{"formula": "potassium tetrafluoridobromate(III)", "sg": "I4/mcm, no. 140", "case": "O at the F position, 1-in-16 replacement", "xc": "SCAN0", "calculated electronic gap between occupied and empty levels [eV]": 3.821, "M_tot per cell [μ_B]": 1, "maximum spin magnetic moment on a single atom [μ_B]": 0.542}
{"formula": "triiron tetraoxide", "sg": "Amm2, no. 38", "xc": "PBEsol", "remark": "doubtful: it relaxed to a cell whose proportions differ from the given one's by over 8%", "electronic DOS in a window of about ±0.4 eV centered on the Fermi energy [states/eV per atom]": 0.544, "maximum spin magnetic moment on a single atom [μ_B]": 3.473, "measured": "Fe3O4 (Fd-3m): ordered moment = 3.82 μB (single crystal, for Fe, 298 K, A (tetrahedral) site, 1.2% Ti, room temperature uncertain)"}
{"formula": "NbRuNiAl", "sg": "I-4m2, no. 119", "case": "neutral Al vacancy, 32-atom simulation cell, with respect to the elemental phases", "xc": "PET-OMat-S (machine-learned potential)", "E_f [eV]": 2.6}
{"formula": "TiMoSi", "sg": "P31m, no. 157", "xc": "TM", "electronic DOS in a window of about ±0.4 eV centered on the Fermi energy [states/eV per atom]": 0.827}
{"formula": "CdCo3O4", "sg": "Pm-3m, no. 221", "xc": "PET-OMat-S (machine-learned potential)", "remark": "not the ground state", "transverse wave speed cT in a polycrystalline solid [km/s]": 2.958, "θD^el [K]": 443.3}
{"formula": "WV2O6", "sg": "P42/mnm", "case": "(100) surface, 7.0 Å film", "xc": "r²SCAN", "remark": "doubtful: the run may have ended in a false, metastable or unconverged electronic or spin state", "electronic DOS in a window of about ±0.2 eV centered on the Fermi energy [states/eV per atom]": 0.213, "spin polarization around the Fermi energy [%]": 99.72, "maximum spin magnetic moment on a single atom [μ_B]": 1.636}
{"formula": "Sr2Zn4InAl3", "sg": "P-4m2, no. 115", "case": "neutral interstitial Al, simulation box of 30 atoms", "xc": "r²SCAN+SOC", "electronic DOS in a window of about ±0.4 eV centered on the Fermi energy [states/eV per atom]": 0.304}
{"formula": "W3Al8", "case": "(100) film, ~13 Å thick ({320} of the parent tetragonal lattice)", "xc": "HSE06", "calculated bandgap energy [eV]": 0.0}
{"formula": "Fe4CoSi", "case": "(101) film, film thickness ~11 Å, plane indexed on the ordered lattice, Ni replacing the outermost Fe atoms", "xc": "HSE06", "remark": "doubtful", "work function [eV]": 4.0}
{"formula": "InGaP2", "sg": "R3m, no. 160", "case": "neutral P on the In site (site 1 of 4), simulation box of 48 atoms", "xc": "r²SCAN", "M_tot per cell [μ_B]": 0.000, "maximum spin magnetic moment on a single atom [μ_B]": 0.000}
{"formula": "Na4MgSiGeSe6", "sg": "P1, no. 1", "xc": "HSE06", "calculated bandgap energy [eV]": 3.3}
{"formula": "BaVF6(11-20)", "sg": "R-3, no. 148", "case": "film 7.4 angstroms in thickness", "xc": "r²SCAN", "maximum spin magnetic moment on a single atom [μ_B]": 0.964}
{"formula": "SrIn8", "sg": "I4/mmm, no. 139", "case": "neutral interstitial Sr, 27-atom supercell, In-rich conditions", "xc": "HSE06", "remark": "doubtful: it includes the strain energy of another functional's geometry", "E_f [eV]": 1.3}
{"formula": "CuAgZnGeSe4", "sg": "C2, no. 5", "xc": "HSE06", "calculated bandgap energy [eV]": 0.7}
{"formula": "BeP2", "sg": "P41212", "case": "(001) surface, 4.2 Å film", "xc": "PBEsol", "conduction band minimum below the vacuum level [eV]": 4.2}
{"formula": "In4AlAsSb4", "sg": "Imm2", "case": "P substituting for Sb (site 2 of 4), 1 in 12", "xc": "SOGGA11", "calculated largest gap near EF [eV]": 0.231, "calculated electronic gap between occupied and empty levels [eV]": 0.231}